First-principles data

Formula	Space group	Case	Theory	Remark	Ideal work of separation to form two relaxed surfaces [J/m^2]
Cu (copper)	Fm-3m	cleavage through a sheet of Sn on Cu sites in the (111) plane, 4.52 Sn atoms/nm² (1 per 4 primitive surface cells), charge-neutral supercell, cleaved between atomic layers 2.06 Å apart	PBEsol on rescaled r2SCAN geometries	not checked against measurements	2.18
Al (aluminum)	Fm-3m	cleavage through a sheet of interstitial H in the (111) plane, 4.84 H atoms/nm² (1 per 3 primitive surface cells), charge-neutral supercell, cleaved between atomic layers 2.30 Å apart	PBEsol on rescaled r2SCAN geometries	not checked against measurements	1.571
Co (cobalt)	P6_3/mmc	cleavage through a sheet of Ru on Co sites in the (0001) plane, 4.78 Ru atoms/nm² (1 per 4 primitive surface cells), charge-neutral supercell, cleaved between atomic layers 1.98 Å apart	r2SCAN on rescaled PBEsol geometries	not checked against measurements	4.31
Ru (ruthenium)	P6_3/mmc	cleavage through a sheet of Mg on Ru sites in the (0001) plane, 3.95 Mg atoms/nm² (1 per 4 primitive surface cells), charge-neutral supercell, cleaved between atomic layers 2.13 Å apart	r2SCAN+rVV10 on r2SCAN geometries	not checked against measurements	5.50